Simulation summary

r2SCAN+D3(BJ) gives a neutral sulfur monovacancy (VS) (site 4 of 7) in Mo$_{2}$S$_{7}$TeTi$_{2}$ (P3m1) (36 atoms per supercell) a mean outward shift of the defect site's first shell of neighbours of 0.022 Å and a largest shift of a host atom of 0.135 Å.